formula; symmetry; theory; remark; result
YGa₂Al₃N₆; Cm; PBEsol; doubtful: it includes the strain energy of another functional's geometry; formation energy -1.06 eV atom⁻¹
B2NP; P3m1; PBE0; -; calculated direct band gap 2.534 eV